r2SCAN run on amorphous InGaZnO4 (a-InGaZnO4), Ga atom (bonded to 4 O; 3.54 Å from the defect) at an O vacancy holding one H (charge +1; as H on metal; the missing O was bonded to 1 In, 2 Ga and 1 Zn; nearest metals Zn at 2.0 Å, Ga at 2.2 Å, In at 2.3 Å, Zn at 3.3 Å and Ga at 3.4 Å) (remark: not checked against measurements; a learned potential made the glass; includes a lasting rearrangement of the glass; without the cell's charged background, about 0.2 eV higher per unit of positive charge; with the core hole its sign may differ) finished: Ga 1s binding energy shift in the initial-state approximation, relative to the Ga mean in the pristine film = -0.21 eV, initial-state Ga 1s core-level binding energy shift relative to the same atom in the defect-free structure = -0.07 eV